We ran ωB97M-V//r2SCAN+rVV10 on HfCl4 adsorbed on a full inhibitor layer of (dimethylamino)trimethylsilane (bound by SiMe3(NMe2) + H* → SiC3H9* + C2H7N; 3.1 per nm²) on hydroxylated monoclinic HfO2(-111), with 2.3 terminal OH and 2.3 bridging OH per nm² (1.31 nm² cell) (remark: not checked against measurements) and found that its molecular adsorption energy (negative if bound) is -0.40 eV.

We ran rev-vdW-DF2//r2SCAN+rVV10 on the reaction [CH3O]* + Mo(CO)6 → [CH3O]Mo(CO)5* + CO at a full inhibitor layer of trimethoxy(phenyl)silane (bound by SiPh(OMe)3 → SiC8H11O2* + CH3O*; 1.1 per nm²) on clean (100) surface of TiN (1.78 nm² periodic slab model) (remark: not checked against measurements; an unconfirmed saddle) and found that its transition-state energy (relative to the separated reactants) is 0.84 eV and its activation barrier (from the adsorbed state) is 1.64 eV.